| Compound | Space group | Theory | Result |
|---|---|---|---|
| V2Cr4Ga3C3 | C2/c | DFT-r2SCAN | density of states at the Fermi level 0.51 per eV per atom |
| trigonal LiAgPuCl₆ | P-31c | r2SCAN+U | width of the fully spin-polarized energy window below the VBM 0.00 eV; onset of opposite-spin states above the bottom of the conduction band 1.14 eV |
| monoclinic CsKTlCl₃ | P2₁/m | DFT-HSE06 | calculated smallest valence-to-conduction band separation at the same k-point 4.30 eV; calculated band-gap energy (incl. SOC) 4.11 eV; calculated lowest direct bandgap including spin-orbit interaction 4.14 eV |
| orthorhombic C₆H₆O₆U | Pnnm | r2SCAN+rVV10 | formation enthalpy -0.98 eV/atom |